First-principles data

amorphous SiO2 film surface with an areal OH density of 4.1/nm², reaction O-H* + WF6 → O-WF5* + HF at a full inhibitor layer of bis(dimethylamino)dimethylsilane (bound by SiMe2(NMe2)2 + H* → SiC4H12N* + C2H7N; 2.1 per nm²), cell footprint 1.45 nm², gas pressure set to 10 Pa by transition-state theory on HSE06-D3(BJ)//r2SCAN+rVV10 (remark: not checked against measurements; one patch of a glass that a learned potential made; the slab has a lower form; with estimated vibrations) -> Arrhenius parameter Ea for the rate constant from the adsorbed state at 400 °C 1.30 eV, log10 of the rate constant from the adsorbed state in s⁻¹ at 400 °C 0.8, decadic logarithm of the reverse reaction rate constant, k in s⁻¹, at 400 °C 7.5, log10 of the fraction of impinging molecules that react at 400 °C -12.3
dissociative attachment process e + GaCl3(NH3) → Cl⁻ + GaCl2(NH3) in the gas phase by B2GP-PLYP-D3(BJ)//ωB97X-D3(BJ) (remark: not checked against measurements) -> thermochemical onset at 0 K 0.98 eV
N(Si)2 dangling-bond defect near the Si(111)/Si3N4 interface, 0.8 Å into the a-Si3N4 from interface 1 by HISS (remark: one site in one model; a nearby site is lower; a lower state of another sort isn't counted; the same calculation in HSE06 missed its lab check) -> effective Hubbard correlation energy U of the defect at charge 0 0.91 eV
N at the coincidence interface of Ir(111) with Ta-terminated WC-type TaN(0001), one solute atom per 1.02 nm², matched at 16:13 surface cells, rotated by 13.9°, TaN strained by 2.7% and 2.7% by r²SCAN (remark: not checked against measurements; an idealized interface, with no sites tried inside the TaN; the host has moments that may be an artifact; the conductor would break within itself first) -> energy to move a solute from an interstitial site in bulk Ir to the TaN fracture surface (negative if bound) -5.88 eV